Calculated properties

AsFeTa4 [P4/mcc, #124]
functional: r2SCAN
Fe magnetic moment: 0.16 μB

MnO6RhSr [P312, #149]
functional: r2SCAN
Mn magnetic moment: 2.33 μB
Rh magnetic moment: -1.10 μB
O magnetic moment: -0.19 μB

Cl6CuK2Mn [I4/mmm, #139]
functional: r²SCAN+U
Cu magnetic moment: -0.48 μB
Mn magnetic moment: 4.29 μB

CeHgSbO [P4/nmm]
functional: r2SCAN
Ce magnetic moment: 0.93 μB

Tl2UBr6 [P-1]
functional: r²SCAN+rVV10
U magnetic moment: 1.95 μB

La10Sb3Si3 [P-62m, #189]
functional: r2SCAN
Si magnetic moment: -0.07 μB

Am3O6Sc [R-3, #148]
functional: r2SCAN
Am magnetic moment: 5.39 μB

Co3Fe2Pt4 [C2/m, #12]
functional: r2SCAN
Fe magnetic moment: 3.32 μB

Co10Ge5Mn4V [R-3m, #166]
functional: r2SCAN
V magnetic moment: 0.11 μB

MgPd6Pt [P4/mmm, #123]
functional: r2SCAN
Pt magnetic moment: 0.21 μB

LaMnO6RuSr [Pc, #7]
functional: r²SCAN+U
Mn magnetic moment: 4.01 μB
Ru magnetic moment: -1.41 μB

CoCrGaNi [F-43m, #216]
functional: r2SCAN
Cr magnetic moment: 2.43 μB
Co magnetic moment: 1.17 μB
Ni magnetic moment: 0.53 μB
Ga magnetic moment: -0.06 μB